DFT results

harmonic transition-state theory on r2SCAN+rVV10//rev-vdW-DF2 gives the reaction Ru(PhEt)(chd)* → Ru(chd)* + PhEt* on Ru(10-15) precovered with 5.9 O per nm² (1.69 nm² cell, PhEt: ethylbenzene, chd: 1,3-cyclohexadiene) (remark: the same calculation in rev-vdW-DF2 missed its lab check on clean surfaces' barriers; the layer rearranges into a higher form than its reference, and a lower one may exist; the search may have missed a lower arrangement of the layer; may be too fast, as any rise to the separated fragments isn't counted) a log10 of the reactive sticking probability at 300 °C, assuming no blocking by the layer of 0.0.